Simulation summary

crystal; space group; system; theory; remark; result
TiSi₂; Fddd; Cr_Ti defect; PBEsol on r2SCAN geometries; not checked against measurements; heat of solution of chromium (references: bulk Cr and bulk Ti) 0.93 eV
glassy HfF₄; -; reaction Hf(Me2amd)2* + F* + H(Me2amd)(g) → Hf(Me2amd)3* + HF(g) (Me2amd = N,N'-dimethylacetamidinate) at a top Hf atom (originally bonded to 6 F), 1.39 nm² cell; r2SCAN+rVV10; "not checked against measurements; a state may be metastable; one site of one small amorphous model"; ΔE_uptake of the ligand 1.10 eV
freestanding HfO₂ membrane with (100) faces and 6 cation layers, derived from the polar oIII polymorph (Pca2_1); -; polar axis c, 1×2 cell, bare, doped with 1 Ba for Hf and 1 O vacancy per 51 Å² cell, dopants in the outermost cation layer; r2SCAN on r2SCAN+rVV10 geometries; "the same calculation in r2SCAN+rVV10 missed its lab check; the doped film is only metastable"; Ba segregation energy with respect to the film middle (negative = segregation favored) -3.021 eV per Ba
interstitial hydrogen in amorphous indium silicon oxide (In:Si = 5:1); -; 155-atom sample no. 6; HSE06 (relaxed in HSE06); "a learned potential made the glass; the activation energy is too high, to judge by measurements on In-Ga-Zn oxides"; migration energy for long-range transport measured from the global-minimum site, charge state +1 1.71 eV
vapor-phase conversion of Co(CH₂CHCH₂)(CO)₂ into CoH(CH₂CHCH₂)I(CO)₂ via HI oxidative addition; -; -; PBE0-D3(BJ)//ωB97X-D3(BJ); the same calculation in ωB97M-V missed its lab check on activation energies; singlet TS enthalpy at 298 K with respect to the isolated reactants (step 2 of 2) -14.8 kJ mol⁻¹
vacant O site in a stack of (010)-oriented monoclinic HfO₂ between TiN(001) contacts with 7.5×10¹⁴ more O atoms per cm²; -; 9.6 Å from the electrode's outer plane at interface 1, in the monoclinic HfO2, at a site bonded to 4 Hf, 9.4×10¹³ per cm²; DFT-r2SCAN; "one site in one model; another charge is nearly as low"; "stable charge state for E_F at the electrode Fermi level 1 e; Bader charge transfer from defect to electrode, in electrons gained by the electrode 0.35; smallest Hf-Hf separation across the vacancy 3.54 angstrom"
shorted FeCAP made of (001)-oriented Pca21 ZrO₂ and (111)-oriented, titanium-terminated TiN electrodes; -; 8 cation planes thick, rock-salt TiN strained to fit the film, abrupt single-domain model, polarization counted from cubic fluorite, with 1/2 F added for each outermost cation at its top interface, polarized away from the top interface, planes counted from the interface that the polarization points away from; r2SCAN+rVV10; not checked against measurements; "average cation Bader charge in cation layer 7 2.63 e; average cation Bader charge in cation layer 8 1.90 e"
pristine copper (111) substrate; -; "C atom (bonded to O and 3 C; one of 4 alike) of intact adsorbed Hf(OtBu)4, coverage 0.67 per nm²"; r2SCAN+rVV10; -; "interatomic distance between bonded C and O atoms 1.42 angstrom; C-C bond length (min) 1.52 angstrom; d_max(C–C) 1.53 angstrom; Δz above the uppermost heavy atom of the adsorbate-free surface 4.3 angstrom"